Computed values

Calculations on a neutral Ru-on-Ir antisite (site 2 of 2) in TiRuIr2O8 [Pmmm] (24-atom cell) with GGA-PBE (remark: doubtful) yield a M_tot per cell of 0.788 Bohr magnetons. Calculations on Sb_Sn (site 3 of 3) in trigonal Sn₃S₂Se₄ [P3m1] (1 in every 12 substituted) with GGA-PBE (remark: doubtful) yield a M_tot per cell of 0.441 Bohr magnetons and a largest atomic spin magnetic moment of 0.049 Bohr magnetons.